Simulation summary

Within SG4, Hg2SnSiAs4 in I-4 (+2% biaxial strain in the (001) plane, other dimensions held) (remark: without LO-TO splitting) is found to have a highest-frequency Γ mode without LO–TO splitting of 344 cm^-1. Within MACE-MPA-0 (machine-learned potential), TiPtHg in P4/nmm, #129 (remark: without LO-TO splitting) is found to have a highest-frequency Γ mode without LO–TO splitting of 183 cm^-1.